With BEEF-vdW, we obtain for ScAgAu (I4mm) a density of states within about 0.2 eV of the Fermi level of 0.408 states/eV per atom, a mean Fermi velocity of 5.157 10⁵ m/s, a shear modulus (Hill average) of 39.09 GPa, a Young's modulus (Hill average) of 102.6 GPa, an elastic constant C11 of 114.5 GPa and an elastic constant C12 of 89.05 GPa.

With r2SCAN+D3(BJ), we obtain for YOH (R-3m) a lowest optical phonon at the zone centre (negative if imaginary) of 133.6 cm⁻¹, a mean electronic relative permittivity of 4.342, a long-wavelength refractive index (mean over directions) of 2.084 and a birefringence (extraordinary less ordinary index) of -0.056.